Calculated properties

Crystal & System & Theory & Remark & Result \\
\hline
Cl on O's site in amorphous In-Ga-Zn oxide (In:Ga:Zn = 2:1:2) & at an O site originally bonded to Zn at 2.01 Å, In at 2.08 Å, In at 2.19 Å, In at 2.24 Å, Fermi level at the conduction band minimum, against ½Cl2 and ½O2 & hybrid DFT (HSE06) & a learned potential made the glass; not checked against measurements; one site in one model; the ion has left its site, so it's more like an interstitial near a neutral vacancy & defect formation energy, q = -1 3.11 eV \\
Al(N(CH3)2)2 adsorbed on Al-terminated Al3Ta(110) & - & optB88-vdW//rev-vdW-DF2 & the same calculation in rev-vdW-DF2 missed its lab check & ΔE_form (ref. Al(s), CH₄(g), NH₃(g), H₂(g)) 1.12 eV \\
nitrogen-on-oxygen substitutional defect in In₂O₃ (amorphous) & in place of an O atom that had three In neighbors at 2.09, 2.14 and 2.17 Å, Fermi level at the bottom of the conduction band, with 1/2 N₂ and 1/2 O₂ as references & hybrid DFT (HSE06) & a learned potential made the glass; not checked against measurements, and a related check on crystals missed; a single hole may be bound too weakly; one site in one model & defect formation energy, q = 0 4.35 eV \\
AlBr₂ on Mo(110) & - & optB88-vdW//rev-vdW-DF2 & the same calculation in rev-vdW-DF2 missed its lab check; some starts fell apart, so it may be short-lived & formation energy E_f with respect to solid aluminum and gaseous HBr and H₂ -4.12 eV \\
amorphous indium zinc oxide (In:Zn = 1:5 in atomic ratio) with interstitial oxygen & at a site where it rests at charge 0 as a peroxide ion, with O bonded to In at 2.19 Å, Zn at 2.32 Å, and O bonded to Zn at 1.99 Å, Zn at 2.02 Å, In at 2.34 Å, Fermi level at the conduction band minimum, against ½O2 & DD-PBE0 & a learned potential made the glass; not checked against measurements, and a related check on crystals missed; one site in one model; includes a lasting rearrangement of the glass & defect formation energy, q = 0 0.81 eV \\
TiCp adsorbed on Al-terminated γ-TiAl(110) & - & r2SCAN+rVV10//rev-vdW-DF2 & the same calculation in rev-vdW-DF2 missed its lab check; the energy of spin polarization is rev-vdW-DF2's; the slab's lower magnetic state isn't used & formation energy E_f with respect to solid titanium and gaseous CH₄ and H₂ 4.36 eV \\
SiCl3 adsorbed on Si-terminated tetragonal MoSi2(112) precovered with 3.2 CH per nm² & surface cell area 1.24 nm² & rev-vdW-DF2 & this method missed its lab check on clean surfaces & E_form (ref. HCl(g), SiH₄(g), H₂(g)) -3.73 eV \\
O vacancy close to the interface of polar 4H-SiC surfaces with nitrided SiO₂ & 3.0 Å into the amorphous SiO2 from interface 1, the Si face, (0001), of 4H-SiC against nitrided SiO2, at a site bonded to 2 Si, Fermi level at the VBM of 4H-SiC, against O2 molecules & hybrid DFT (HSE06) & one site in one model; a lower state of another sort isn't counted; not checked against measurements & formation energy (q = +2) 2.84 eV \\
interstitial F in amorphous In-Ga-Zn oxide (In:Ga:Zn = 2:2:1) & at a site where it rests at charge -1 as a fluoride ion, with F bonded to Ga at 1.96 Å, Ga at 2.15 Å, Fermi level at the conduction band minimum, against ½F2 & HSE06 (relaxed in HSE06) & a learned potential made the glass; not checked against measurements; one site in one model & defect formation energy, q = -1 -2.80 eV \\
interstitial O₂ molecule in InGaZnO₄ (amorphous, 3 K/ps cooling) & at a void-edge site hosting molecular O₂ (S = 1) at q = 0, neither O coordinated to a metal, E_F = E_C, O₂ gas reference & hybrid DFT (HSE06) & a learned potential made the glass; not checked against measurements, and a related check on crystals missed; without dispersion; one site in one model & defect formation energy, q = 0 1.22 eV; defect formation energy, q = -1 0.82 eV; defect formation energy, q = -2 0.08 eV \\
CH₂CN on Ni(111) & - & r2SCAN+rVV10//rev-vdW-DF2 & the same calculation in rev-vdW-DF2 missed its lab check & E_form (ref. CH₄(g), NH₃(g), H₂(g)) 2.98 eV \\
one N atom replacing one O atom in amorphous In-Ga-Zn oxide (In:Ga:Zn atomic ratio 2:1:1) & O site originally coordinated by two Ga (1.83, 1.84 Å) and one Zn (2.03 Å), Fermi level at the CBM, referenced to ½N₂ and ½O₂ & hybrid DFT (HSE06) & a learned potential made the glass; not checked against measurements, and a related check on crystals missed; a single hole may be bound too weakly; one site in one model & defect formation energy, q = 0 4.78 eV \\